First-principles data

α-ThSi2-type lanthanum disilicide (space group I4_1/amd), (100)-oriented surface, 6.5 Å thick film; PET-OMat-S (machine-learned potential); surface energy: 0.95 J/m²
AlB2-type ScB2 (space group P6/mmm), (11-20) surface, 7.8 Å film; PET-OMat-S (machine-learned potential); surface energy: 2.86 J/m²
titanium(IV) sulfide (space group I-42d), (110)-oriented surface, 5.7 Å thick film; DFT (PBEsol); surface energy: -0.08 J/m²
Ru2GeSi (space group P21), (100) surface, 14.4 Å film; LAK (remark: doubtful: it includes the strain energy of another functional's geometry); surface energy: 1.69 J/m²
InGaAl2Sb4 (space group R3m), (11-20)-oriented surface, 11.0 Å thick film; DFT (PBE) (remark: doubtful: it includes the strain energy of another functional's geometry); surface energy: 0.44 J/m²
FeCoB (space group Ima2), (010)-oriented surface, 7.6 Å thick film; PET-OMat-S (machine-learned potential); surface energy: 3.23 J/m²
monoclinic cobalt monogermanide (space group C2/m), (100)-oriented surface, 5.8 Å thick film; DFT (PBEsol) (remark: doubtful: it includes the strain energy of another functional's geometry); surface energy: 2.11 J/m²
In2GaN3 (space group Cmc2_1), (100)-oriented surface, 15.6 Å thick film; DFT (PBEsol) (remark: doubtful: it includes the strain energy of another functional's geometry); surface energy: 1.55 J/m²
Cd2HgF6 (space group Immm), (100) surface, 7.7 Å film; DFT (PBEsol); surface energy: 0.51 J/m²
η-Hf3N2, (11-20)-oriented surface, 8.0 Å thick film; SevenNet-l3i5 (machine-learned potential); surface energy: 1.61 J/m²
Au (space group Fm-3m), (111) surface, 14.5 Å film; PET-OMAD-S (machine-learned potential); surface energy: 0.95 J/m²; vs lab value: Au (fcc, Fm-3m): mean surface energy 1.4 J/m²
HfZrN2 (space group P4/mmm), (110) surface, 6.8 Å film; DFT (PBE); surface energy: 1.39 J/m²
Cs2YAgF6 (space group Fm-3m), (110)-oriented surface, 6.6 Å thick film; SevenNet-l3i5 (machine-learned potential); surface energy: 0.22 J/m²
layered perovskite KLaTiO4, (100)-oriented surface, 3.8 Å thick film; r2SCAN meta-GGA; surface energy: 0.79 J/m²
WSiC2 (space group P3m1), (11-20)-oriented surface, 9.3 Å thick film; DFT (PBEsol); surface energy: 2.26 J/m²
Cd4SSeTe2 (space group R3m), (11-20) surface, 6.6 Å film; PET-OMat-S (machine-learned potential); surface energy: 0.22 J/m²
Pt (space group Fm-3m), (111) surface, 6.9 Å film; DFT (PBEsol) (remark: doubtful: it includes the strain energy of another functional's geometry); surface energy: 2.00 J/m²; vs lab value: Pt (Fm-3m): mean surface energy 2.28 J/m² (polycrystal)
rock-salt yttrium monosulfide (space group Fm-3m), (001)-oriented surface, 8.3 Å thick film; r²SCAN+rVV10 (remark: doubtful: it includes the strain energy of another functional's geometry); surface energy: 0.81 J/m²
CoNiAs2 (space group Pnnm), (001) surface, 12.7 Å film; DFT (PBEsol); surface energy: 1.45 J/m²
ordered AlP0.25As0.75 (space group Cm), (010)-oriented surface, 9.9 Å thick film; PET-OMat-S+D3(BJ) (machine-learned potential); surface energy: 0.92 J/m²
B1 table salt, (110)-oriented surface, 4.0 Å thick film; PBE+D3(BJ) (remark: doubtful: it includes the strain energy of another functional's geometry); surface energy: 0.42 J/m²; vs lab value: NaCl (Fm-3m): surface energy 0.3 J/m² (single crystal)
L12 TiCo3 (space group Pm-3m), (111)-oriented surface, 4.1 Å thick film; DFT (PBEsol) (remark: doubtful); surface energy: 2.59 J/m²
IrPtGeSi (space group Pmn21), (100) surface, 5.4 Å film; PW91 (remark: doubtful: it includes the strain energy of another functional's geometry); surface energy: 1.71 J/m²
Y3Si2I (space group P-3m1), (11-20)-oriented surface, 8.3 Å thick film; DFT (PBEsol); surface energy: 1.20 J/m²